Computed values

When the Ba-Sr-Cu compound BaSrCu4 [P6/mmm, No. 191] is calculated with HSE06 hybrid DFT (remark: doubtful: it includes the strain energy of another functional's geometry), the formation energy is -0.04 eV/atom.
We ran TPSS on TaTiCN [P-6m2] and found that its formation energy is -0.82 eV/atom.
We ran DFT-LDA on Sr2PtAuZn2Si4 [C222, No. 21] (remark: doubtful: it includes the strain energy of another functional's geometry) and found that its formation energy is -0.59 eV/atom.
When Ca3BeN2O [P4/mmm] is calculated with DFT (PBEsol), the formation energy is -1.61 eV/atom.
We ran DFT (PBEsol) on rhodium nickel antimonide (RhNiSb) [P4/nmm, No. 129] and found that its formation energy is -0.30 eV/atom.
When hafnium ruthenium nickel silicide (HfRuNiSi2) [I-4m2, No. 119] is calculated with RPA@r2SCAN (remark: doubtful: it includes the strain energy of another functional's geometry), the formation energy is -0.63 eV/atom.
When Ba2SeTe [P4/mmm, No. 123] is calculated with DFT (PBEsol), the formation energy is -1.88 eV/atom.
We ran TM on the Ti-Cu-Ag-Zn compound Ti8CuAgZn2 [I4/mmm, No. 139] (remark: doubtful: it includes the strain energy of another functional's geometry) and found that its formation energy is -0.11 eV/atom.
We ran DFT (PBEsol) on rubidium gold chloride (Rb3AuCl2) [Immm, No. 71] and found that its formation energy is -1.33 eV/atom.
We ran RPA@r2SCAN on the Hf-W-Cu compound HfWCu [P4/nmm, No. 129] (remark: doubtful: it includes the strain energy of another functional's geometry) and found that its formation energy is -0.09 eV/atom.
When HfVN2 [I41/amd] is calculated with SOGGA (remark: not the ground state), the formation energy is -1.52 eV/atom.
We ran optPBE-vdW on SrRh2B2N [I4/mmm] and found that its formation energy is -0.82 eV/atom.